Calculated properties

r2SCAN+rVV10 predicts that pyrite-type PtAs2(100) grown on orthorhombic RuAs2(101) has an ideal work of separation of 2.63 J/m^2, a minimum interfacial distance of 2.42 angstrom and an interface dipole of 0.211 eV. r2SCAN+rVV10 predicts that cubic GaN(110) grown on cubic NaF(100), lattice match 2 has an ideal work of separation of 0.525 J/m^2, a minimum interfacial distance of 1.98 angstrom and an interface dipole of 1.80 eV. r2SCAN+rVV10 gives orthorhombic AlInN2(010) [wurtzite (10-10)] grown on monoclinic InTaO4(010) an ideal work of separation of 2.34 J/m^2, a minimum interfacial distance of 2.14 angstrom and an interface dipole of -0.0114 eV. r2SCAN+rVV10 predicts that monoclinic SrSiO3(100) grown on tetragonal Ba2HfS4(001), lattice match 2 has an ideal work of separation of 0.545 J/m^2, a minimum interfacial distance of 2.55 angstrom and an interface dipole of -0.763 eV. r2SCAN+rVV10 gives ilmenite-type CaSnO3(01-12) grown on tetragonal Cs2HgO2(101) an ideal work of separation of 0.598 J/m^2, a minimum interfacial distance of 2.27 angstrom and an interface dipole of 2.39 eV. r2SCAN+rVV10 gives tetragonal Y2BiO2(103) grown on cubic CoSi2(110) an ideal work of separation of 1.65 J/m^2, a minimum interfacial distance of 1.72 angstrom and a work function of Y2BiO2 minus that of CoSi2 of -1.44 eV. r2SCAN+rVV10 predicts that cubic Lu2Ti2O7(100) grown on cubic In2O3(100) has an ideal work of separation of 1.37 J/m^2, a minimum interfacial distance of 2.05 angstrom and an interface dipole of -0.309 eV. r2SCAN+rVV10 gives Fddd TiGe2(010) on P63/mmc Zr3Al3C5(0001) an ideal work of separation of 2.05 J/m^2, a minimum interfacial distance of 2.43 angstrom and a work function of TiGe2 minus that of Zr3Al3C5 of 1.88 eV.